Calculated properties

We ran r²SCAN+rVV10//rev-vdW-DF2 on cyclo-[C(C(C)(CH2))CH(O)CHC(C)CHCH] on Ru(0001) (remark: the same calculation in rev-vdW-DF2 missed its lab check) and found that its ΔE_f (vs. CH4(g), H2O(g), H2(g)) is 10.83 eV.